Computed values

With r2SCAN+rVV10, we obtain for the etch step (*Si)2(*SiH)Si(CH3) + HCl(g) → (*Si)2SiCl(CH3) + *SiH2 (HCl breaking the Si-Si dimer bond) on (2×1) Si(100) with one hydrogen atom chemisorbed on each atom of the surface dimers (1.18 nm² surface cell) a ΔE$_{ZPE}$, adsorbed reactant to TS of -0.05 eV, a zero-point vibrational energy (ZPVE) contribution to the transition state energy relative to isolated reactants of -0.02 eV, a ZPE(adsorbed reactant state) − ZPE(separated reactants) of 0.03 eV and a change in zero-point energy from the separated reactants to the product of 0.08 eV.